Computed values

Ag₈Cd₄SnSi₃Te₈Se₈ (C2)
functional: DD-r2SCANH with spin-orbit coupling
calculated band gap: 1.13 eV